Calculated properties

[r2SCAN] one Sn interstitial in phosphorus-doped silica glass with one P per eight Si, charge +1, mean over cells' lowest sites (remark: the glass is a bond-switching model): Bader charge of Sn = 0.89 e, net spin moment = 1 μB